Calculated properties

According to r2SCAN+rVV10, Mo(CO)6 adsorbed on a full inhibitor layer of butyltrihydroxysilane (bound by Si(nBu)(OH)3 + OH* → SiC4H11O3* + H2O; 3.6 per nm²) on amorphous Al2O3 with 7.2 OH per nm² (1.11 nm² cell) (remark: one patch of a glass that a learned potential made; the reference layer relaxed to a lower form; the slab has a lower form) has a shortest distance from the molecule's O to an inhibitor's H of 2.55 Å, a height of the precursor Mo atom above the topmost heavy atom of the undisturbed layer of 1.1 Å and a net Bader charge of the adsorbed molecule of -0.02 e.